DFT results

Formula	Symmetry	Case	Functional	Remark	Result
I1 Li1 O2	C2/c	-	PBEsol	-	median ħω of optical transitions 3.475 eV
Cs2 I6 Th1	Fm3̄m	-	PBEsol	doubtful	m_h* (harmonic average over directions) 0.950 m_0
Ba3 In2 O6	I4/mmm	uniaxial [100] strain of +0.75%	PBEsol	-	m_h* (harmonic average over directions) 0.942 m_0; total energy per atom referenced to zero strain 0.161 meV per atom; uniaxial stress (+ tensile, − compressive) 0.455 GPa
Al8 As4 Ga1 In1 P6	Pm	-1.5% equibiaxial strain in (001)	PBEsol	-	m_h* (harmonic average over directions) 0.299 m_0; total energy per atom referenced to zero strain 5.471 meV per atom; mean in-plane normal stress in the tension-positive convention -2.691 GPa
As1 Br1 Ca3 Cl2	P4/mmm	keeping the Ca₃PBrCl₂ lattice	PBEsol	-	G_Hill 27.91 GPa; Hill Young's modulus E_H 69.64 GPa; stiffness matrix element C11 107.7 GPa; stiffness matrix element C12 12.61 GPa; stiffness matrix element C13 14.41 GPa
La1 Ni7 O12	Im3̄	at 3 GPa	r2SCAN	-	total magnetic moment per atom 0.3 μB per atom
IrNi3Ag6Al2	P3m1	-	r2SCAN	-	formation energy from the elements 0.2 eV atom⁻¹
Br2 Cl1 H1 Rb4	P2/m	-	r2SCAN	-	G_Hill 7.35 GPa; Hill Young's modulus E_H 18.69 GPa; Poisson's ratio (Hill) 0.272; longitudinal wave speed c_L in a polycrystal 2.791 km s⁻¹; shear sound speed (polycrystalline) 1.562 km s⁻¹
ordered PbS₀.₅Se₀.₅	R3m	-	LDA	-	electron effective mass 0.25 m_0
F2 H4 K3 Rb3	C2	-	HSE06	-	calculated band-gap energy 4.6 eV
Ag2 Sb1 Se4 Sn1	P2/m	-	r2SCAN	-	near-Fermi-level density of states (DOS, window half-width ≈ 0.2 eV) 0.210 states/eV per atom
Au2 Mn1 Pt9	P4/mmm	-0.75% equibiaxial strain in (100)	optB88-vdW	-	total magnetic moment per atom 0.4 μB per atom
LaGdH2I4	C2/m	-	rVV10	-	m_h* (harmonic average over directions) 1.523 m_0; largest on-site spin moment 6.797 μB
Au1 Ba1 Sc1 Te3	Cmcm	-0.8% equibiaxial strain in (001)	PBEsol	doubtful: the gap is so narrow that the bands may be crossed or inverted	calculated band-gap energy 0.1 eV
Re4 Si1 Ta3	Pmmm	-	PBEsol	-	formation energy from the elements -0.3 eV atom⁻¹
Ba1 Mg4 O6 Sr1	C2/m	-	PBEsol	-	formation energy from the elements -2.5 eV atom⁻¹